Simulation summary

r2SCAN meta-GGA predicts that Cr$_{\mathrm{Al}}$ in GaAl$_3$P$_4$ in P$\bar{4}$3m (chemically ordered alloy) has an on-site magnetic moment of Cr in the -1 charge state, integrated over the PAW sphere of 3.16 μB and an on-site magnetic moment of Cr in the -2 charge state, integrated over the PAW sphere of 3.45 μB.